DFT results

monoclinic Cs5Co2O8 [C2/m, No. 12] was studied in r2SCAN+U, where its site magnetic moment (max.) equals 2.83 Bohr magnetons and its magnetization equals 0.00 T.
Within r2SCAN+rVV10, monoclinic CrMg2I6 [C2/m, No. 12] is found to have a site magnetic moment (max.) of 3.71 Bohr magnetons, a magnetization of 0.00 T and an energy advantage of parallel spin alignment over the best alternative arrangement of -11 meV per magnetic atom.